DFT results

ScZrPd₄Ga₂ in No. 187, neutral vacancy on the Zr sublattice (VZr), simulation box of 32 atoms by r2SCAN+SOC -> N(E) within ~0.4 eV of EF 0.539 states/eV per atom